formula & symmetry & theory & m*_DOS,e (HSE06) [m_0] \\
\hline
CuGaSiP₂S & No. 144 & HSE06 with spin-orbit coupling where it matters, at 300 K & 1.35 \\